{"compound": "hydroxylated h-La2O3(0001) with 10.0 OH nm⁻²", "system": "reaction [C6H6N]* + HfCl4 → Cl* + [C6H6N]HfCl3 at a full inhibitor layer of aniline (bound by aniline + OH* → C6H6N* + H2O; 3.3 per nm²), less one molecule per cell,, 1.20 nm² cell", "method": "r2SCAN+rVV10", "remark": "not checked against measurements; in the adsorbed product the ligand only bridges to the surface; the slab has a lower form; the surface has many forms, and lower ones may exist", "final-state energy with products adsorbed, relative to reactants at infinite separation [eV]": -1.60}
{"compound": "clean CoSi2(111) surface with Si-Co-Si trilayer termination", "system": "reaction C4H9S* → C4H9* + S* at a full inhibitor layer of butanethiol (bound by BuSH → C4H9S* + H*; 3.6 per nm²), 1.10 nm² cell", "method": "RPBE//r2SCAN+rVV10", "remark": "r2SCAN+rVV10 missed its lab check on layers' densities and losses; the products may lie far above their lowest places", "E_rxn, adsorbed final state [eV]": -0.74}
{"compound": "amorphous HfO2 surface with an OH density of 6.7 nm⁻²", "system": "reaction [C6H4N3]* + Hf(NMe2)4 → NMe2* + [C6H4N3]Hf(NMe2)3* (Hf(NMe2)4 = tetrakis(dimethylamido)hafnium) at a full inhibitor layer of benzotriazole (bound by benzotriazole + OH* → C6H4N3* + H2O; 4.2 per nm²), less one molecule per cell,, 1.19 nm² cell", "method": "r2SCAN+rVV10", "remark": "not checked against measurements; in the adsorbed product the ligand only bridges to the surface; one patch of a glass that a learned potential made", "final-state energy with products adsorbed, relative to reactants at infinite separation [eV]": -1.12}
{"compound": "methylated amorphous SiO2 (a model of SiOCH), with 2.8 Si-CH3 and 1.4 OH per nm²", "system": "reaction O-H* + SiH(NMe2)3 → O-SiH(NMe2)2* + HNMe2 (SiH(NMe2)3 = tris(dimethylamino)silane), 1.45 nm² cell", "method": "HSE06-D3(BJ)//r2SCAN+rVV10", "remark": "not checked against measurements; one patch of a glass that a learned potential made; the slab may have a lower form", "final-state energy with products adsorbed, relative to reactants at infinite separation [eV]": -1.49, "reaction energy for desorption of the gaseous product [eV]": 0.37}
{"compound": "clean (110) surface of NiAl", "system": "reaction Hf(NEtMe)4 → C12H31HfN4* + H* (by C-H scission; Hf(NEtMe)4 = tetrakis(ethylmethylamido)hafnium), 0.92 nm² cell", "method": "RPBE//r2SCAN+rVV10", "remark": "not checked against measurements", "final-state energy with products adsorbed, relative to reactants at infinite separation [eV]": 1.64}
{"compound": "W(110) (clean surface)", "system": "reaction Al(iBu)3 → Al(iBu)2* + iBu* (Al(iBu)3 = triisobutylaluminium) at a full inhibitor layer of aniline (bound by aniline → C6H6N* + ½ H2; 2.7 per nm²), 1.48 nm² cell", "method": "optB88-vdW//r2SCAN+rVV10", "remark": "not checked against measurements", "final-state energy with products adsorbed, relative to reactants at infinite separation [eV]": 1.40}
{"compound": "OH-terminated a-MoO3 (4.1 OH/nm²) as a model for molybdenum native oxide", "system": "reaction O-H* + MoCl5 → O-MoCl4* + HCl at a full inhibitor layer of pyridine (bound by pyridine → C5H4N* + H*; 2.0 per nm²), less one molecule per cell,, 1.46 nm² cell", "method": "r2SCAN+rVV10", "remark": "not checked against measurements; a structure isn't fully relaxed; one patch of a glass that a learned potential made", "reaction energy including product desorption, relative to the separated reactants [eV]": -1.08}
{"compound": "Ru(0001) (clean surface)", "system": "reaction Ru(tmm)(CO)3 → Ru(tmm)(CO)2* + CO* (Ru(tmm)(CO)3 = tricarbonyl(trimethylenemethane)ruthenium) at a full inhibitor layer of (dimethylamino)dimethyl(octyl)silane (bound by SiMe2(nOct)(NMe2) → SiC12H28N* + ½ H2; 1.9 per nm²), less one molecule per cell,, 1.57 nm² cell", "method": "rev-vdW-DF2//r2SCAN+rVV10", "remark": "not checked against measurements; the reference layer relaxed to a lower form", "final-state energy with products adsorbed, relative to reactants at infinite separation [eV]": -2.94}
{"compound": "Cu(110) (clean surface)", "system": "reaction [C5H14NSi]* + HfCl4 → Cl* + [C5H14NSi]HfCl3* at a full inhibitor layer of (dimethylamino)trimethylsilane (bound by SiMe3(NMe2) → SiC5H14N* + ½ H2; 1.9 per nm²), 1.08 nm² cell", "method": "r2SCAN+rVV10", "remark": "not checked against measurements", "final-state energy with products adsorbed, relative to reactants at infinite separation [eV]": -1.06}
{"compound": "Ge(100)-(2×1) with H-Ge-Ge-H surface dimers (one H per dimer atom)", "system": "reaction Ge-H* + aniline → Ge-NHPh* + H2, 1.28 nm² cell", "method": "ωB97M-V//r2SCAN+rVV10", "remark": "not checked against measurements", "final-state energy with products adsorbed, relative to reactants at infinite separation [eV]": -0.10, "reaction energy including product desorption, relative to the separated reactants [eV]": -0.04, "reaction energy for desorption of the gaseous product [eV]": 0.07}
{"compound": "clean (100) surface of TiN", "system": "reaction NiCp2 → C10H9Ni* + H* (by C-H scission, with the H going to the surface's N; NiCp2 = bis(cyclopentadienyl)nickel), 1.16 nm² cell", "method": "r2SCAN+rVV10", "remark": "not checked against measurements", "final-state energy with products adsorbed, relative to reactants at infinite separation [eV]": -1.13}
{"compound": "Mo(110) (clean surface)", "system": "reaction C3H8N* + H2 → NMe3 + H* at a full inhibitor layer of trimethylamine (bound by NMe3 → C3H8N* + ½ H2; 3.3 per nm²), 1.54 nm² cell", "method": "optB88-vdW//r2SCAN+rVV10", "remark": "r2SCAN+rVV10 missed its lab check on layers' densities and losses", "final-state energy with products adsorbed, relative to reactants at infinite separation [eV]": -0.68, "reaction energy including product desorption, relative to the separated reactants [eV]": 0.12, "reaction energy for desorption of the gaseous product [eV]": 0.80}